crystal; symmetry; theory; plasma frequency [eV]; rms Fermi velocity [×10⁵ m/s]; resistivity times mean free path [×10⁻¹⁶ Ω m²]; lowest plasma frequency [eV]; highest plasma frequency [eV]; resistivity times mean free path along best axis [×10⁻¹⁶ Ω m²]
Ti2Rh3Zn; P4/mmm, tetragonal; DFT (r2SCAN); 3.40; 3.29; 14.9; 1.61; 4.01; 10.7
YSn2Se4; Cmcm; r²SCAN+rVV10; 2.46; 4.17; 35.5; 2.31; 2.60; 32.5
BiSc8S4; I4/m; DFT (r2SCAN); 1.48; 1.94; 50.4; 1.47; 1.48; 42.3
Y3Ir2Ga7; Cmmm, orthorhombic; DFT (r2SCAN); 4.32; 5.57; 15.8; 2.11; 5.15; 11.2